Computed values

KBiS₂ in R3̄m, (112̄0) slab, 8.3 Å film by PBE → mean distance to the nearest neighbour 2.736 Å, distance between the film's outermost nuclei 6.866 Å, shortest distance between two atoms 2.575 Å
CdCu₂ in I4/mmm, (110) slab, 8.7 Å film by PBE → mean distance to the nearest neighbour 2.564 Å, distance between the film's outermost nuclei 6.891 Å, shortest distance between two atoms 2.466 Å
Hf₂Au in I4/mmm, (110) slab, 11.3 Å film by PBEsol → mean distance to the nearest neighbour 2.865 Å, distance between the film's outermost nuclei 8.941 Å, shortest distance between two atoms 2.839 Å
ZrTiNbN3 in Imm2, (010) surface, 8.9 Å film by PBE → mean distance to the nearest neighbour 2.142 Å, distance between the film's outermost nuclei 6.840 Å, shortest distance between two atoms 2.084 Å
AgCoGaO₃ in Pmn2₁, (100) slab, 4.0 Å film by PBE → mean distance to the nearest neighbour 1.956 Å, distance between the film's outermost nuclei 3.446 Å, shortest distance between two atoms 1.842 Å
ZrSiTe in P4/nmm, (100) surface, 14.9 Å film by PBEsol → mean distance to the nearest neighbour 2.724 Å, distance between the film's outermost nuclei 13.37 Å, shortest distance between two atoms 2.483 Å
Ag₂NiSn in P4/nmm, (100) slab, 4.2 Å film by PBEsol → mean distance to the nearest neighbour 2.610 Å, distance between the film's outermost nuclei 2.406 Å, shortest distance between two atoms 2.521 Å
MgBe2As2 in P-3m1, (11-20) surface, 15.1 Å film by r2SCAN → mean distance to the nearest neighbour 2.348 Å, distance between the film's outermost nuclei 13.51 Å, shortest distance between two atoms 2.201 Å
NiFe in Pmmn, (100) slab, 5.0 Å film by PBEsol → mean distance to the nearest neighbour 2.381 Å, distance between the film's outermost nuclei 3.658 Å, shortest distance between two atoms 2.360 Å
TaMoN in P4/nmm, (100) slab, 6.2 Å film by PBE → mean distance to the nearest neighbour 2.100 Å, distance between the film's outermost nuclei 4.651 Å, shortest distance between two atoms 2.005 Å
AlB2-type TiB₂ in P6/mmm, (112̄0) slab, 9.1 Å film by PBEsol → mean distance to the nearest neighbour 1.925 Å, distance between the film's outermost nuclei 7.562 Å, shortest distance between two atoms 1.692 Å
BaSeO₃ in P2₁/m, (010) slab, 8.5 Å film by PBEsol → mean distance to the nearest neighbour 1.899 Å, distance between the film's outermost nuclei 8.006 Å, shortest distance between two atoms 1.689 Å